PBEsol ΔSCF on r²SCAN+rVV10 geometries gives a surface Zr atom (bonded to 6 O, and to N of the adsorbate; 1.4 Å below the adsorbate-free surface's top heavy atom; one of 2 alike) beside intact adsorbed N2H4 on pristine monoclinic ZrO2(-111) (coverage 0.75 per nm²) (remark: its lab check passed, but had no case like this; its calibration, in a metal, may not carry over; less sure for a transition metal in a compound) a binding energy E_b of the zirconium 3d5/2 level with respect to the vacuum level of the surface without adsorbates (calibrated to one measured line) of 186.43 eV.